DFT results

Q: What does GGA-PBEsol give for the (11-20) surface of MgNiO2 in R-3m (6.0 Å film)?
A: The electron work function is 4.08 eV.

Task: estimate the GGA-PBE result for a (001) film of LaC2 (about 13 Å thick).
Answer: electron work function 3.98 eV

Q: What does GGA-PBE give for a (100)-oriented HfZr2N3 surface in P21/m, No. 11 (11.2 Å thick layer)?
A: The electron work function is 3.77 eV.

Q: What does GGA-PBE give for the (110) surface of VNiP in F-43m (3.8 Å film)?
A: The electron work function is 3.91 eV.

Q: What does GGA-PBEsol give for a (11-20)-oriented ordered ScTa0.5Nb0.5N2 surface in P-6m2, No. 187 (6.2 Å thick layer)?
A: The electron work function is 2.85 eV.

Q: What does GGA-PBE give for the (110) surface of rock-salt TiC in Fm-3m (15.3 Å film)?
A: The electron work function is 3.93 eV.
In experiments on it, the work function is 3.7 eV ((110) face).

Task: estimate the LDA result for a 2D sheet of ordered ZrSnS2.5Se1.5 in Pm, No. 6 (2L) (remark: doubtful).
Answer: electron work function 6.17 eV

Task: estimate the LDA result for a (11-20) slab of nickeline (NiAs) (9.1 Å thick layer).
Answer: electron work function 5.06 eV